Simulation summary

Q: What does optB88-vdW//rev-vdW-DF2 give for the reaction Ni(Cp)* → Ni(cyclo[CCHCHCHCH])* + H* on Al/Ni-terminated NiAl(110) (remark: this method puts whole depositions too far uphill)?
A: The reaction energy for separately adsorbed reactants and products is 1.09 eV.

Task: estimate the rev-vdW-DF2 result for SiBr$_{2}$I* → SiBrI* + Br* on Si-terminated TiSi(210) (b < c < a) (remark: not checked against measurements).
Answer: reaction energy for separately adsorbed reactants and products -0.25 eV

Q: What does r²SCAN+rVV10//rev-vdW-DF2 give for the SiCl$_{3}$CH$_{3}$* → CH$_{3}$* + SiCl$_{3}$* step on the Si-terminated IrSi(011) surface, indexed with b < a < c (remark: not checked against measurements)?
A: The reaction energy for separately adsorbed reactants and products is -1.53 eV.

Q: What does ωB97M-V//r²SCAN+rVV10 give for the ligand transfer F* + Si(CH3)4 → CH3* + SiF(CH3)3, which hands CH3 to a top Al atom (originally bonded to 6 F) on α-AlF$_{3}$(01-12), six-coordinated site (in-plane supercell area: 1.92 nm2) (remark: not checked against measurements; the product has a lower form)?
A: The ΔE$_{r}$ from isolated reactants to desorbed products is 1.70 eV and the energy change on desorption of the gaseous product is 1.57 eV.

Task: estimate the rev-vdW-DF2 result for dissociation of adsorbed AlCl2F into AlCl2* and F* on Al-terminated Al3Ti(110) (remark: this method puts whole depositions too far uphill).
Answer: reaction energy for separately adsorbed reactants and products 0.44 eV

Q: What does rev-vdW-DF2 give for RuH$_{2}$(ads) → RuH(ads) + H(ads) on the Ru(0001) surface (remark: this method puts whole depositions too far uphill)?
A: The reaction energy for separately adsorbed reactants and products is -0.14 eV.

Task: estimate the optB88-vdW//rev-vdW-DF2 result for the reaction Ti(NH3)Cl2* → Ti(HCl)(NH2)Cl* on N/Ti-terminated TiN(100) (remark: this method puts whole depositions too far uphill).
Answer: reaction energy for separately adsorbed reactants and products 1.56 eV

Q: What does rev-vdW-DF2 on r²SCAN+rVV10 geometries give for the reaction Si-O + HF → Si-F + H-O of one molecule with one Si-O bond in standard-density a-SiO$_{2}$ network prepared by the bond-switch technique (lowest located in a site search for this bond type) (remark: the same calculation in r2SCAN+rVV10 missed its lab check on reaction energies; the glass is a bond-switching model)?
A: The E(product) − E(empty glass) − E(free molecule) is -1.01 eV.

Task: estimate the ωB97M-V//r²SCAN+rVV10 result for the ligand transfer F* + SiCl2(CH3)2 → Cl* + SiFCl(CH3)2, which hands Cl to a top La atom (originally bonded to 9 F) on LaF3(0001) (1.33 nm² cell) (remark: not checked against measurements; other bonds change too).
Answer: ΔE$_{r}$ from isolated reactants to desorbed products -0.62 eV, reaction energy from the separated reactants to the adsorbed products, before desorption -1.45 eV and energy change on desorption of the gaseous product 0.83 eV

Q: What does rev-vdW-DF2 give for *SiI$_{3}$ → *SiI$_{2}$ + *I on Mo$_{3}$Si(110) (Si-terminated) (remark: not checked against measurements)?
A: The reaction energy for separately adsorbed reactants and products is -0.14 eV.

Task: estimate the optB88-vdW//rev-vdW-DF2 result for the reaction CH3CHC(O)CHCCC* + O* → CH2CHC(O)CHCCC* + OH* on Ir(211) (remark: not checked against measurements).
Answer: reaction energy for separately adsorbed reactants and products -0.17 eV

Q: What does r²SCAN+rVV10//rev-vdW-DF2 give for CH$_{2}$OH* dissociation to HCHO* + H* over the Ru/Si-terminated CsCl-type RuSi(110) slab (remark: not checked against measurements)?
A: The reaction energy for separately adsorbed reactants and products is -0.12 eV.

Task: estimate the rev-vdW-DF2//r²SCAN+rVV10 result for the reaction MoCl5 → MoCl4* + Cl* at a full inhibitor layer of (dimethylamino)trimethylsilane (bound by SiMe3(NMe2) → SiC5H14N* + ½ H2; 2.0 per nm²) on clean Co(0001) (1.47 nm² periodic slab model) (remark: not checked against measurements; the inhibitors move aside, over an unknown barrier).
Answer: reaction energy from the separated reactants to the adsorbed products -3.72 eV

Q: What does RPBE//rev-vdW-DF2 give for the decomposition of surface-bound SiHN(CH$_{3}$)$_{2}$ to surface-bound N(CH$_{3}$)$_{2}$ and SiH on silicon-terminated CoSi$_{2}$(111) (remark: not checked against measurements)?
A: The reaction energy for separately adsorbed reactants and products is -0.10 eV.

Task: estimate the rev-vdW-DF2 result for the elementary step *HI → *H + *I on the Al/Sc-terminated (111) surface of Al$_{3}$Sc (remark: not checked against measurements).
Answer: reaction energy for separately adsorbed reactants and products -1.83 eV

Task: estimate the optB88-vdW//rev-vdW-DF2 result for the dissociation step *Al(C$_{2}$H$_{5}$)$_{3}$I → *Al(C$_{2}$H$_{5}$)$_{2}$I + *C$_{2}$H$_{5}$ on the Al-terminated (001) facet of theta-phase CuAl$_{2}$ (remark: this method puts whole depositions too far uphill).
Answer: reaction energy for separately adsorbed reactants and products -0.46 eV